{"compound": "Cu2MgO3", "space_group": "Pmmn", "system": "Cu 2p core level, reference: copper, in space group 225", "method": "r²SCAN", "remark": "Divalent Cu's line probably comes out about 2 eV too low, so even the shift's sign may be wrong", "core-electron binding energy (CEBE) measured from the VB top [eV]": 931.20, "binding energy shift ΔEB [eV]": -1.50, "core-level shift due to final-state effects [eV]": -0.90}
{"compound": "CuBa2Si2O7", "space_group": "P-421m", "system": "Cu 2p, reference: copper, in space group 225", "method": "r²SCAN", "remark": "Divalent Cu's line probably comes out about 2 eV too low, so even the shift's sign may be wrong", "core-electron binding energy (CEBE) measured from the VB top [eV]": 930.34, "binding energy shift ΔEB [eV]": -2.36, "core-level shift due to final-state effects [eV]": -1.21}